First-principles data

formula, system, functional, remark, oxygen K-edge XAS onset (0.25 Mb cross-section threshold) [eV], centre of gravity of the oxygen K-edge X-ray absorption spectrum over 528–548 eV [eV], O K-edge XAS peak position (1st of 3 peaks) [eV], energy of the 2nd of 3 peaks in the O K-edge XANES [eV], photon energy at the 3rd of 3 O K-edge absorption maxima [eV]
a-InGaZnO4 at a low density of 5.53 g/cm³, "O atom (neighbours Ga at 1.85 Å (which has 4 O), Zn at 1.93 Å (4 O), In at 2.11 Å (5 O), Zn at 2.41 Å (5 O)), quenched sample no. 2, free of defects, convolved with a 1 eV broadening function, energies calibrated on the observed peak of ZnO", LAK with a full core hole on r2SCAN geometries, such values missed their lab check; a learned potential made the glass, 532.04, 538.64, 533.5, 536.5, 540.0